monoclinic Mg3PBrI2 (Pm) was studied in GGA-PBEsol (remark: without LO-TO splitting), where its highest zone-center phonon equals 416 cm⁻¹.